Simulation summary

According to MACE-MPA-0 (machine-learned potential), Sc4RhAu2Ga [R-3m] has a heat of formation of -0.79 eV per atom.

According to r2SCAN meta-GGA, Cd7Sn2 [P-31m] has a near-Fermi-level density of states (DOS, window half-width ≈ 0.2 eV) of 0.320 states/eV per atom.

According to r2SCAN meta-GGA, Ni2Ge3Si [Aem2] (P = 6 GPa) has an average volume per atom of 13.7 Å³ per atom.

According to rVV10, C12H16Cl2AgN4O8 [P-1] has a lowest zone-centre optic mode frequency (negative when imaginary) of 33.93 cm^-1.

According to N12, C6FI2N3O6 [C2] (+1% uniaxial strain parallel to [001]) has a computed direct band gap of 2.053 eV.

According to optB88-vdW, Ir2CoNiSi2 [P3m1] has a near-Fermi-level density of states (DOS, window half-width ≈ 0.4 eV) of 0.562 states/eV per atom.

According to r2SCAN+D3(BJ), TiSHCl [R3m] has a computed VBM–CBM gap of 1.45 eV.

According to r2SCAN meta-GGA, scheelite-type LuVO4 (+3% uniaxial strain parallel to [110]) has an absorption edge at α = 10 μm⁻¹ of 3.362 eV, an optical reflectance for 589 nm light of 18.53 %, a refractive index at a wavelength of 589 nm of 2.512, an optical constant k at λ = 589 nm of 0.000 and a refractive index at a wavelength of 193 nm of 2.135.

At the r2SCAN+rVV10 level, Ta5Mo3 [P4/mmm] shows a near-Fermi-level density of states (DOS, window half-width ≈ 0.4 eV) of 0.891 states/eV per atom.

In the lab, unstrained AlN (P63mc) shows a band gap of 6.1 eV (direct). At the HSE06 hybrid DFT level, AlN (under +1.12% shear between [11-20] and [1-100]) shows a computed VBM–CBM gap of 5.62 eV.

At the TPSSh level, Cu2InAlS2TeSe [P1] shows a computed VBM–CBM gap of 1.35 eV.

At the HSE06 hybrid DFT level, CdZn4S2Se3 [Imm2] shows a computed VBM–CBM gap of 2.24 eV.